With EAM (force field), we obtain for NiPtCo3Cu5 in #99 a lowest Γ-point phonon frequency excluding acoustic modes (imaginary reported as negative) of 49.41 cm^-1.
With rVV10, we obtain for C26H16Se2 in P2/c a lowest Γ-point phonon frequency excluding acoustic modes (imaginary reported as negative) of 17.04 cm^-1.
Calculations on AlAg4Sc5 in #123 with PET-OMat-S (machine-learned potential) yield a lowest Γ-point phonon frequency excluding acoustic modes (imaginary reported as negative) of 51.95 cm^-1.
Calculations on a two-dimensional (2D) nanosheet of SnS2 (ε_biax = -1.2% in plane) with LDA yield a lowest Γ-point phonon frequency excluding acoustic modes (imaginary reported as negative) of 198.6 cm^-1.
With SevenNet-0 (machine-learned potential), we obtain for Cs2PF6 in #225 a lowest Γ-point phonon frequency excluding acoustic modes (imaginary reported as negative) of -33.59 cm^-1.
Calculations on SnLa2Br2 in #164 with vdW-DF-C09 yield a lowest Γ-point phonon frequency excluding acoustic modes (imaginary reported as negative) of 72.61 cm^-1.
Calculations on AuAgLi2Sb4 in #1 with PET-MAD-S 1.6 (machine-learned potential) yield a lowest Γ-point phonon frequency excluding acoustic modes (imaginary reported as negative) of 26.47 cm^-1.
With MACE-MPA-0 (machine-learned potential), we obtain for LiAg4Sc5 in #123 a lowest Γ-point phonon frequency excluding acoustic modes (imaginary reported as negative) of 47.19 cm^-1.
With HSE06, we obtain for Ag2Nb in #191 a lowest Γ-point phonon frequency excluding acoustic modes (imaginary reported as negative) of 56.95 cm^-1.
With SevenNet-l3i5 (machine-learned potential), we obtain for NiV2HfSi2 in #166 (remark: doubtful: it relaxed to a cell whose proportions differ from the given one's by over 8%) a lowest Γ-point phonon frequency excluding acoustic modes (imaginary reported as negative) of 107.8 cm^-1.
With SevenNet-l3i5 (machine-learned potential), we obtain for PtCo2Nb3Si3 in #156 a lowest Γ-point phonon frequency excluding acoustic modes (imaginary reported as negative) of 67.83 cm^-1.
Calculations on AgIr5 in #123 with MACE-MPA-0 (machine-learned potential) yield a lowest Γ-point phonon frequency excluding acoustic modes (imaginary reported as negative) of 59.01 cm^-1.
Calculations on Ti2NiGe2 in #12 with SevenNet-l3i5 (machine-learned potential) yield a lowest Γ-point phonon frequency excluding acoustic modes (imaginary reported as negative) of 76.49 cm^-1.
With PET-OMat-S (machine-learned potential), we obtain for GaZnSbS in #160 a lowest Γ-point phonon frequency excluding acoustic modes (imaginary reported as negative) of 53.23 cm^-1.
Calculations on a two-dimensional (2D) nanosheet of InTe with PBEsol yield a lowest Γ-point phonon frequency excluding acoustic modes (imaginary reported as negative) of 30.63 cm^-1.
With PBEsol, we obtain for Li4HfSc5 in #123 a lowest Γ-point phonon frequency excluding acoustic modes (imaginary reported as negative) of 40.66 cm^-1.
Calculations on MgSr3O in #221 with vdW-DF2 yield a lowest Γ-point phonon frequency excluding acoustic modes (imaginary reported as negative) of 84.86 cm^-1.
Calculations on Ba2SrAs2 in #164 with SevenNet-0 (machine-learned potential) yield a lowest Γ-point phonon frequency excluding acoustic modes (imaginary reported as negative) of 50.96 cm^-1.
Calculations on NbZrO4 in #166 with LDA yield a lowest Γ-point phonon frequency excluding acoustic modes (imaginary reported as negative) of 123.2 cm^-1.
Calculations on Sn2AlGaBa3 in #44 with HSE06 yield a lowest Γ-point phonon frequency excluding acoustic modes (imaginary reported as negative) of 45.96 cm^-1.
Calculations on cinnabar-type HgSe in #154 (at a pressure of 2 GPa) with LDA yield a lowest Γ-point phonon frequency excluding acoustic modes (imaginary reported as negative) of 33.29 cm^-1.
Calculations on TaY2As3O in #71 with PBEsol yield a lowest Γ-point phonon frequency excluding acoustic modes (imaginary reported as negative) of -88.15 cm^-1.
With HSE06, we obtain for CuW2Ta2 in #139 a lowest Γ-point phonon frequency excluding acoustic modes (imaginary reported as negative) of 99.98 cm^-1.
Calculations on CoTaHfSi2 in #119 with r²SCAN (remark: doubtful) yield a lowest Γ-point phonon frequency excluding acoustic modes (imaginary reported as negative) of -59.01 cm^-1.
Calculations on MnFe6Ge in #123 with PET-OMat-S (machine-learned potential) yield a lowest Γ-point phonon frequency excluding acoustic modes (imaginary reported as negative) of 123.0 cm^-1.
Calculations on In3RhIr2Zr3 in #189 with PBEsol yield a lowest Γ-point phonon frequency excluding acoustic modes (imaginary reported as negative) of 86.82 cm^-1.
With PET-OMat-S (machine-learned potential), we obtain for Na2LiSbSe4 in I-4 a lowest Γ-point phonon frequency excluding acoustic modes (imaginary reported as negative) of 40.61 cm^-1.
With PET-OMat-S+D3(BJ) (machine-learned potential), we obtain for AlIn2P3 in #44 (lattice fixed to that of In2AlAs3) a lowest Γ-point phonon frequency excluding acoustic modes (imaginary reported as negative) of 71.90 cm^-1.
Calculations on LiHg2GaTe4 in I-42m with PET-OMat-S (machine-learned potential) yield a lowest Γ-point phonon frequency excluding acoustic modes (imaginary reported as negative) of 25.90 cm^-1.
With PET-OMat-S (machine-learned potential), we obtain for Zr5Mn3 in P4/mmm a lowest Γ-point phonon frequency excluding acoustic modes (imaginary reported as negative) of 25.15 cm^-1.
With SevenNet-0 (machine-learned potential), we obtain for NbHfPb2O6 in #107 a lowest Γ-point phonon frequency excluding acoustic modes (imaginary reported as negative) of -34.92 cm^-1.
With r²SCAN, we obtain for Nb2MnFeIr2Al2 in P-4m2 a lowest Γ-point phonon frequency excluding acoustic modes (imaginary reported as negative) of 119.1 cm^-1.